Computed values

Compound  Space group  System  Method  Remark  Result
Ga2 In1 N6 Sc3  Pm  -  HSE06  -  calculated widest gap near the Fermi level 1.887 eV; calculated gap between filled and empty levels 1.887 eV
Al6 Co1 Ni2 Ru3  Amm2  neutral Ru-site vacancy (next to 8 Al, 1 Ni and 5 Ru), 24-atom cell, from the pure elements  r2SCAN  -  defect formation energy 1.53 eV
Be1 S3 Zn2 (010) surface  Imm2  5.5 Å film  HSE06  -  surface energy 0.57 J/m2
B2 ScZn  Pm-3m  neutral Zn-on-Sc antisite, 32-atom cell  r2SCAN  -  mean outward shift of the defect site's first shell of neighbours -0.058 Å; largest shift of a host atom 0.068 Å
Al1 As1 Ga2 In1 P3  Cm  -  GFN1-xTB (tight binding)  -  elastic Debye temperature 329.0 K
As2 Au3 Cs1 Rb2  R-3m  neutral As-site vacancy, 32-atom cell  HSE06  -  calculated gap between filled and empty levels 0.000 eV
Al3 In5 N8  Pm  S on the N site (site 1 of 6), 1 in 16  PBEsol  -  substitution energy 0.85 eV
Fe1 Ga1 Ge1 Mn5  Amm2  -  HSEsol  -  calculated band gap 0.00 eV
Fe1 O6 Sc2 Sr1  R-3  Co on the Fe site, 1 in 4  PBEsol  -  density of states within about 0.4 eV of the Fermi level 0.391 states/eV per atom; spin polarisation near the Fermi level -78.28 %; net spin moment of the cell 7 μB; largest spin moment on one atom 1.802 μB
PbS2  Pa-3  Al substituting for Pb, 1 in 16  PET-OMAD-S (machine-learned potential)  -  substitution energy -1.44 eV
TaNO  I41md  (100) surface, 7.8 Å film  SevenNet-l3i5 (machine-learned potential)  -  surface energy 0.84 J/m2
Al2 Cu5 Ga1  Fmmm  -  EV93  -  density of states within about 0.4 eV of the Fermi level 0.209 states/eV per atom
Lu2 O5 Zr1  -  (001) slab, about 11 Å thick (on the ordered crystal's own axes), with Y for the outermost Lu  MS1  -  calculated band gap 3.35 eV
Cl5 Cs4 Tl1 (110) surface  I4  15.1 Å film  PBEsol  -  calculated smallest direct gap 4.080 eV
Ga2 Pd1 Ru1 (110) surface  P4/mmm  10.8 Å film  mBEEF  doubtful: it includes the strain energy of another functional's geometry  surface energy 1.35 J/m2
V4N2PAs  P-6m2  -  r2SCAN  -  volume 11.3 Å³/atom
C3 Nb1 Ti2 (10-10) surface  P-3m1  5.3 Å film  rev-vdW-DF2  -  work function 4.12 eV
InAl5N4As2  R3  B substituting for Al (site 2 of 3), 1 in 10  PBEsol  -  substitution energy 2.66 eV
Al1 In6 P7  C2  Pb on the In site (site 3 of 3), 1 in 12  r2SCAN  -  lattice constant a 13.11 Å; lattice constant b 5.881 Å; lattice constant c 9.293 Å; mean distance from the doped site to its 4 nearest neighbours 2.724 Å; change in volume per atom 1.671 %
Ni2 Si2 Ti1 W1  P21/m  -  HISS  -  calculated band gap 0.00 eV
Hf3Ti2C2N3  Imm2  -  r2SCAN+SOC  -  calculated band gap 0.00 eV
Fr2AsCl5  I4mm  -  r2SCANh  -  calculated widest gap near the Fermi level 4.154 eV; calculated gap between filled and empty levels 4.154 eV
N6 Sc1 Y2 Zr3 (010) surface  C2/m  14.7 Å film  HSE06  doubtful: it includes the strain energy of another functional's geometry  surface energy 2.51 J/m2
B6 Mo1 Zr2 (10-10) surface  P6/mmm  9.3 Å film  r2SCAN  -  mean distance to the nearest neighbour 1.982 Å; distance between the film's outermost nuclei 7.876 Å; shortest distance between two atoms 1.665 Å
Mg2AgInSe4  I-42m  -  r2SCAN  -  mean electron mass 0.17 m_e
Al2 O6 W1  P42/mnm  vanadium on the W site, 1 in 4  LAK  -  calculated widest gap near the Fermi level 1.548 eV; calculated gap between filled and empty levels 0.000 eV
S3 Se1 Sn1 Ta1  P3m1  N on the S site (site 2 of 3), 1 in 12  HSE06+D3(BJ)  doubtful  substitution energy 2.54 eV
Au3 In5 Sb1 (010) surface  Imm2  20.9 Å film  PET-MAD-S 1.6 (machine-learned potential)  -  surface energy 0.60 J/m2
Mg2TaN3  -  (100) film, about 10 Å thick ({11-20} on the underlying hexagonal axes), with Zn for the outermost Mg  HISS  -  calculated band gap 4.10 eV
Cd4 Mg1 Te7 Zn2  Imm2  neutral Mg-on-Zn antisite defect (site 1 of 2), 28-atom cell, from the pure elements  r2SCAN+D3(BJ)  doubtful: it includes the strain energy of another functional's geometry  defect formation energy -1.10 eV
Al2 Ga1 In1 N4  P-42c  C on the N site, 1 in 16  PBEsol  -  calculated widest gap near the Fermi level 1.395 eV; calculated gap between filled and empty levels 0.000 eV
Mo1 Te8 Ti1 W2  P-6m2  neutral Te-site vacancy (site 4 of 4), 36-atom cell, from the pure elements  r2SCAN-L  doubtful: it includes the strain energy of another functional's geometry  defect formation energy 0.28 eV